| Formula | Symmetry | Case | Functional | Result |
|---|---|---|---|---|
| chromium sulfide chloride | P3m1 | at a pressure of 6 GPa | SCAN0 | calculated band gap 3.85 eV |
| Fe2Rh3Pt2Ni | Pmm2 | - | r2SCAN | magnetic moment 1.25 μB per atom |